Computed values

* monoclinic YS2 in C2/m: PBEsol ΔE_f -1.8 eV/atom
* trigonal Hf3PtSe7Te in P3m1: rev-vdW-DF2 ΔE_f -1.1 eV/atom
* trigonal RaAs2O6 in P-31m: LAK ΔE_f -1.9 eV/atom
* tetragonal CaCoAuSi2 in I-4m2: SevenNet-0 (machine-learned potential) ΔE_f -0.5 eV/atom